DFT results

r2SCAN+rVV10 predicts that tricarbonyl(trimethylenemethane)ruthenium adsorbed on a full inhibitor layer of 3-hexyne (bound by hexyne → C6H9* + ½ H2; 2.8 per nm²) on bare (100) face of TiN (lateral cell area: 1.78 nm²) (remark: not checked against measurements; its electronic state is in doubt) has an energy of molecular adsorption, with negative values meaning bound of -0.59 eV.
r2SCAN on r2SCAN+rVV10 geometries predicts that a C atom (bonded to H and 2 C; one of 4 alike) of intact adsorbed benzotriazole on dehydrated amorphous SiO2 with strained, exposed Si sites and 1.4 free OH/nm² (θ = 0.69 nm⁻²) (remark: one small patch, and a learned potential made the glass; the surface is metastable, as it has a lower form) has a ground-state Bader charge of C of 0.10 e, a QTAIM charge of C in the presence of the core hole, including the hole's charge of -1.20 e, a gain in QTAIM electron population of the adsorbate due to the core hole (exaggerates the charge transfer) of 0.08 and a peak-to-peak variation of the initial-state carbon 1s shift among like atoms of 0.55 eV.
scalar-relativistic ωB97M-V predicts that an isolated pair of neutral Tc and Rh atoms (lowest electronic state found, head-on collision, by centre-of-mass energy) (remark: not checked against measurements) has a distance of closest approach at 1 eV of 1.757 angstrom, a distance of closest approach at 3 eV of 1.667 angstrom, a distance of closest approach at 10 eV of 1.516 angstrom, a distance of closest approach at 30 eV of 1.343 angstrom, a distance of closest approach at 100 eV of 1.121 angstrom and a distance of closest approach at 300 eV of 0.908 angstrom.
r2SCAN meta-GGA gives an In atom (with a share of the trapped electrons; neighbours O at 2.17, 2.23, 2.35 and 2.37 Å; nearest metal Ga at 2.71 Å; 1.99 Å from the defect) at an O vacancy (charge 0; the missing O was bonded to 1 In and 2 Ga; nearest metals Ga at 1.7 Å, In at 2.0 Å, Ga at 2.1 Å, Ga at 3.0 Å and Zn at 3.3 Å) in InGaZnO4 quenched into the amorphous state at 270 K ps⁻¹ (remark: a learned potential made the glass) a change in atomic-sphere s occupancy Δns (same atom, with the defect minus without) of 0.14.
BEEF-vdW on rescaled rev-vdW-DF2 geometries gives a single Ti-for-W substitution 5.1 Å under the terminating Si plane of tetragonal WSi2(112) (remark: the same calculation in rev-vdW-DF2 missed its lab check on pure metals) a substitution energy E_sub (Ti on the W site, elemental solid reference states) of -0.28 eV.
r2SCAN meta-GGA gives Pb on Sr's site in cubic SrTiO3 (Pm-3m) a Bader charge of the Pb atom in charge state 0 of 1.44 e.
RPBE//r2SCAN+rVV10 gives the reaction SiH3CH3(g) → SiH3* + CH3* (dissociative adsorption) at two neighbouring top atoms (bare Si and bare Si) on otherwise hydrogen-terminated Si(111) surface (1.15 nm² slab cell) (remark: r2SCAN+rVV10 missed its lab check on barriers) a transition-state energy relative to the adsorbed state of 1.09 eV, a transition-state energy relative to the separated reactants of 1.13 eV, a reverse reaction barrier of 3.06 eV and an overall activation energy, largest rise from any state to a later one of 1.13 eV.
DD-r2SCAN gives B on C's site next to P on Si's site in 3C-SiC (F-43m) (in its lowest form at each charge) (remark: not checked against measurements) a lowest principal value of the force dipole tensor at defect charge q = 0 (positive when it dilates the crystal) of 3.5 eV, a second-largest principal component of the elastic dipole tensor for charge state 0 (positive if the defect expands the lattice) of 3.5 eV and a highest principal component of the elastic dipole tensor, P_max (charge state 0, positive for expansion of the host) of 3.8 eV.
HSE06 on r2SCAN+rVV10 geometries predicts that Mg/Ti co-doped zinc-blende Al0.67Sc0.33N (8.33% Mg and 8.33% Ti, as fractions of cation sites) (relaxed lattice parameters and positions (zero stress), one Al24Sc16Ti4Mg4N48 SQS, no configurational averaging) (remark: this method missed its lab check) has a calculated band gap (counting any defect levels) of 3.13 eV.
rev-vdW-DF2 with HSE06 band edges gives the point defect Re_Hf in polar orthorhombic HfO2 (Pca2_1) (atoms exchanged with reservoirs of the pure elements) (remark: not checked against measurements) an energy of defect formation with the Fermi level at the gap centre of 7.94 eV and an energetically most favorable charge state, Fermi level halfway between VBM and CBM of 1 e.
rev-vdW-DF2 predicts that a single As-for-Mo substitution 3.1 Å under the terminating Si plane of tetragonal MoSi2(112) (structural relaxation displaces arsenic from the site) (remark: this method missed its lab check on pure metals) has an As-on-Mo defect formation energy E_f (chemical potentials: gas-phase AsH3 − 3/2 H2 for As, elemental solid for Mo) of 3.06 eV and an energy of segregation from the corresponding site 5.0 Å deep to this site (negative if favorable) of -0.81 eV.
transition-state theory on rev-vdW-DF2//r2SCAN+rVV10 gives the reaction H* + H* → H2(g) (recombinative desorption) at the two atoms of one dimer (Ge-H and Ge-H) on chlorine-passivated (2×1) reconstruction of the germanium (001) surface, outside the reaction site (2.56 nm² slab cell) (remark: r2SCAN+rVV10 missed its lab check on barriers) a log₁₀ of the first-order rate constant for barrier crossing at 300 °C, in s⁻¹ of -1.7, a log₁₀ of the first-order rate constant for barrier crossing at 400 °C, in s⁻¹ of 0.6 and a log₁₀ of the first-order rate constant for barrier crossing at 500 °C, in s⁻¹ of 2.4.
r2SCAN meta-GGA predicts that a Zn atom (bonded to 4 O; 3.07 Å from the defect) at an O vacancy holding two H (charge +2; as one H on metal and a hydroxyl; the missing O was bonded to 1 In, 1 Ga and 2 Zn; nearest metals Ga at 1.7 Å, Zn at 2.1 Å, Zn at 2.3 Å, In at 2.8 Å and Ga at 3.5 Å) in amorphous In-Ga-Zn-O (In:Ga:Zn = 1:3:2) (remark: such values missed their lab check; a learned potential made the glass) has a QCC C_Q for Zn-67 of 32.8 MHz and a η (EFG) of 0.65.
ωB97M-V/SMD//B3LYP-D4 predicts that Si–Ge bond cleavage in SiHF2-GeH3 (a cluster model of SiGe) by F⁻ in aqueous solution (extra explicit waters: 3, etchant: 1 M, mechanism: associative) (remark: this method missed its lab check; ωB97M-V's barriers for Ge and SiGe are far above those from measured etch rates) has a largest free energy barrier at 25 °C measured from the reactants or any preceding minimum of 43.3 kJ/mol and a log10 of the per-bond transition state theory rate in s⁻¹ at 25 °C in 1 M etchant of 5.2.
r2SCAN-D4/SMD//B3LYP-D4 predicts that the aqueous cleavage of the Si-O bond of Si(OH)3-OCH3 (a cluster model of deposited SiO2) by OH⁻ (extra explicit waters: 3, etchant: 1 M, mechanism: associative) (remark: this method missed its lab check) has a ΔG(separated reactants → reactant complex) at 25 °C of -15.8 kJ/mol, a G(TS1) − G(separated reactants) for Si–O formation at 25 °C of 32.4 kJ/mol, a ΔG(separated reactants → intermediate adduct) at 25 °C of 6.4 kJ/mol, a ΔG_TS2 relative to the free reactants (Si-O breaking, T = 25 °C) of 23.8 kJ/mol and a free energy of the product complex with respect to the isolated reactants at 25 °C of -18.5 kJ/mol.
optB88-vdW//r2SCAN+rVV10 gives the reaction [C2H3O2]* + MoCl5 → Cl* + [C2H3O2]MoCl4* at a full inhibitor layer of acetic acid (bound by AcOH → C2H3O2* + ½ H2; 6.8 per nm²) on clean (0001) surface of cobalt (lateral cell area: 1.47 nm²) (remark: not checked against measurements; an unconfirmed saddle) a transition-state energy relative to the separated reactants of 0.32 eV.